{"compound": "ligand loss from Al(CH3CH(CH2)CH3)2I* to give Al(CH3CH(CH2)CH3)I* and CH3CH(CH2)CH3* on aluminum-terminated γ-TiAl(110)", "method": "rev-vdW-DF2", "Al–C distance in the transition state, breaking bond [Å]": 2.46, "magnitude of the TS imaginary frequency with the slab atoms held fixed [cm-1]": 71, "net Bader charge of the adsorbate at the transition state [e]": -1.12, "ΔE_ZPE‡ for the forward reaction [eV]": -0.01}
{"compound": "reaction Al(C2H5)2(MeCp)* → Al(C2H5)(MeCp)* + C2H5* on Al/Sc-terminated Al3Sc(111)", "method": "rev-vdW-DF2", "Al–C distance in the transition state, breaking bond [Å]": 2.46, "magnitude of the TS imaginary frequency with the slab atoms held fixed [cm-1]": 80, "ΔE_ZPE‡ for the forward reaction [eV]": -0.01}
{"compound": "reaction Al(acac)(CH3)* → Al(acac)* + CH3* on Al/Co-terminated CoAl(110)", "system": "acac: acetylacetonate", "method": "rev-vdW-DF2", "Al–C distance in the transition state, breaking bond [Å]": 2.37, "magnitude of the TS imaginary frequency with the slab atoms held fixed [cm-1]": 85, "net Bader charge of the adsorbate at the transition state [e]": 0.60, "ΔE_ZPE‡ for the forward reaction [eV]": 0.02}
{"compound": "splitting of Al(C2H5)2F* into Al(C2H5)F* + C2H5* on the mixed aluminum/rhodium-terminated RhAl(110) surface", "method": "rev-vdW-DF2", "Al–C distance in the transition state, breaking bond [Å]": 3.39, "magnitude of the TS imaginary frequency with the slab atoms held fixed [cm-1]": 59, "net Bader charge of the adsorbate at the transition state [e]": -0.01, "ΔE_ZPE‡ for the forward reaction [eV]": -0.05}
{"compound": "AlH(CH3)2Br + TiBr3 → Ti(CH3)Br3 + AlH(CH3)Br reaction with all species adsorbed on Al-terminated Al3Ti(110)", "method": "rev-vdW-DF2", "remark": "the program warned about an electronic state", "Al–C distance in the transition state, breaking bond [Å]": 2.59, "length of the forming C-Ti bond in the transition state [Å]": 3.31, "magnitude of the TS imaginary frequency with the slab atoms held fixed [cm-1]": 59, "net Bader charge of the adsorbate at the transition state [e]": -2.41, "ΔE_ZPE‡ for the forward reaction [eV]": 0.00}
{"compound": "*AlH(CH3) → *AlH + *CH3 on the Al-terminated (100) facet of RuAl", "method": "rev-vdW-DF2", "Al–C distance in the transition state, breaking bond [Å]": 3.41, "magnitude of the TS imaginary frequency with the slab atoms held fixed [cm-1]": 45, "net Bader charge of the adsorbate at the transition state [e]": -1.25, "ΔE_ZPE‡ for the forward reaction [eV]": -0.04}